[DFT (LDA)] tetragonal platinum(II) sulfide: calculated minimum direct band gap = 0.498 eV [experimental value: optical gap 0.8 eV (tetragonal, B17, polycrystal)]
[GW (G₀W₀@PBE)] trigonal CaMgTe₂ (space group P3m1, no. 156), under biaxial strain of +1.2% in the (0001) plane: calculated minimum direct band gap = 3.442 eV
[GW (G₀W₀@PBE)] h-ScN (space group P63/mmc): calculated minimum direct band gap = 2.236 eV [experimental value: ScN (rock-salt, Fm-3m): smallest direct gap 2.1 eV]
[B3LYP] Sc3InN4 (space group Pm-3m): calculated minimum direct band gap = 2.239 eV
[PBE0] PbCdI4 (space group P4/mmm) (remark: doubtful: the step to a band edge, which was taken from another method's bands, may not hold here): calculated minimum direct band gap = 1.591 eV
[DFT-r2SCAN] tetragonal In₂NbO₈Ta (space group I-4m2, no. 119): calculated minimum direct band gap = 3.058 eV
[PBEsol+D3] trigonal I₆Pb₂Zn (space group P3m1, no. 156): calculated minimum direct band gap = 1.992 eV
[DFT-PBE] SeTeW, 2D sheet, +2.25% in-plane biaxial strain: calculated minimum direct band gap = 1.065 eV
[HSE06@PBE] hexagonal AuCs₃Te (space group P6₃/mmc, no. 194), at 2 GPa: calculated minimum direct band gap = 2.074 eV
[HSE06@PBE] tetragonal CO₄Si (space group I4₁md, no. 109), uniaxial [110] strain of +2.4%, laterally clamped: calculated minimum direct band gap = 6.741 eV
[HSE06@PBE] tetragonal Ba₂CaCl₆ (space group I4/mmm, no. 139): calculated minimum direct band gap = 5.996 eV
[HSE06@PBE] trigonal C₆Si₅Sn (space group P3m1, no. 156): calculated minimum direct band gap = 3.558 eV